YTaON2 [Cc] by DFT-r2SCAN → maximum speed of sound in any direction 7.00 km s⁻¹